First-principles data

Crystal & Case & Theory & Remark & E_vac − E_CBM [eV] \\
\hline
GeBi2SeTe3 & 2D sheet & LDA & doubtful & 4.43 \\
PtSSe & 2D sheet & LDA & doubtful & 5.09 \\
MoS2 & 2D sheet, two layers, turned 180°, S over Mo & optB86b-vdW & - & 4.39 \\
SnSb2Te4 & sheet, two layers, turned 180°, Te over Te & rev-vdW-DF2 & - & 4.46 \\
NiBr2 & 2D sheet & LDA & - & 5.47 \\
WSSe & 2D sheet & LDA & doubtful & 3.49 \\
ordered InSe0.5S0.5 & 2D sheet, two layers, turned 180°, Se over a hollow & PBE+D2 & doubtful & 4.88 \\
GaS & 2D sheet, two layers, turned 180°, S over S & HSE06@PBE & - & 3.57 \\
ScBiSe2Te & 2D sheet & PBE+D3(BJ) & doubtful & 4.74 \\
Bi2Se2Te & 2D sheet & PBE+D3(BJ) & - & 4.71 \\
InS & 2D sheet, two layers, turned 180°, S over S & PBE+D3(BJ) & - & 4.63 \\
Ge2SbBiSe5 & 2D sheet, two layers, parallel, Se over Se & rev-vdW-DF2 & doubtful & 4.90 \\
WSeTe & 2D sheet, two layers, parallel, Te over a hollow & HSE06@PBE & doubtful & 4.03 \\
InGaS2 & sheet, two layers, turned 180°, S over S & r2SCAN+D3(BJ) & doubtful & 4.13 \\
ZrSeTe & 2D sheet, two layers, parallel, Te over Se & PBE & doubtful & 5.10 \\
MoSSe & 2D sheet, two layers, parallel, S over a hollow & HSE06 & doubtful & 3.45 \\